{"compound": "amorphous ternary oxide containing gallium and zinc in a mole ratio of 1 to 1", "system": "Ga atom (bonded to 4 O; 3.84 Å from the defect) at an O vacancy (charge +2; the missing O was bonded to 1 Ga and 3 Zn; nearest metals Ga at 2.2 Å, Zn at 2.7 Å, Zn at 2.8 Å, Zn at 2.8 Å and Zn at 3.1 Å)", "method": "r2SCAN meta-GGA", "remark": "not checked against measurements; a learned potential made the glass; includes a lasting rearrangement of the glass; without the cell's charged background, about 0.2 eV higher per unit of positive charge; with the core hole its sign may differ", "initial-state Ga 1s binding-energy shift (relative to its element's mean in the defect-free film) [eV]": 0.19, "initial-state Ga 1s binding-energy shift (relative to the same atom without the defect) [eV]": 0.20}